We ran r2SCAN on the (100) surface of TaFe2Pt (I-4m2) (5.6 Å film) and found that its net magnetization is 1.18 μB per atom.

When Rb₂CuAuCl₂Br₄ (I4/mmm, #139) is calculated with PBEsol, the E_form is -1.07 eV atom⁻¹.

When a Cs₂IrFCl₅(100) slab (I4mm, #107) (14.2 Å thick film) is calculated with r2SCAN+D3(BJ), the net magnetization is 0.11 μB per atom.

We ran r2SCAN on a Ti₃Nb₂Ru₅(101) slab (P4/mmm, #123) (9.0 Å thick film) and found that its density of electronic states g(E) within roughly 0.2 eV on either side of the Fermi level is 0.661 states/eV per atom.

When a (101) film of La2PdGa10 (about 13 Å thick (on the ordered crystal's own axes)) is calculated with PBEsol, the a is 4.378 Å, the lattice parameter b is 26.29 Å, the average nearest-neighbor distance is 2.632 Å and the thickness excluding van der Waals radii is 12.35 Å.

When a neutral vacancy on the Al sublattice (V_Al) (site 2 of 2) in Lu₃AlO₆ (R3̄, #148) (40-atom supercell, referenced to the pure elements) is calculated with MACE-MPA-0 (machine-learned potential), the defect formation enthalpy ΔH_f is 10.60 eV.

We ran r2SCAN on Sc₅RhIn₄ (P4/mmm, #123) (remark: doubtful) and found that its density of electronic states g(E) within roughly 0.2 eV on either side of the Fermi level is 0.503 states/eV per atom and its spin polarization P close to the Fermi level is 29.67 %.

We ran r2SCAN+D3(BJ) on a sheet of Cu2MoBr6 (R-3) (2 layers) and found that its vacuum work function is 5.99 eV.

We ran r2SCAN+D3(BJ) on a neutral vacancy on the S sublattice (V_S) (site 1 of 6) in HfSnPtS₆ (P3m1, #156) (cell size N_atoms = 36) and found that its avg. 1NN radial relaxation around the defect (+ outward, − inward) is 0.016 Å and its greatest distance moved by any host atom is 0.061 Å.

When Hf₄SiGe₃ (Pm3̄m, #221) is calculated with PBEsol, the density of electronic states g(E) within roughly 0.4 eV on either side of the Fermi level is 0.282 states/eV per atom, the Voigt–Reuss–Hill shear modulus is 45.84 GPa, the Young's modulus E in the Hill approximation is 122.7 GPa, the highest phonon frequency at q = 0 for the cell used in the calculation is 331.1 cm^-1, the mixing energy relative to HfSi and HfGe in the Fm3̄m structure is 1.524 meV atom⁻¹ and the Poisson's ratio (Hill) is 0.339.

When IrRh₅Pt₄ (P4/mmm, #123) is calculated with SevenNet-l3i5 (machine-learned potential), the incompressibility is 261 GPa.

When a neutral C interstitial defect (Cᵢ) in Sr₂NiCuAs₂ (P6̄m2, #187) (cell size N_atoms = 24) is calculated with LDA (remark: doubtful), the density of electronic states g(E) within roughly 0.4 eV on either side of the Fermi level is 0.369 states/eV per atom.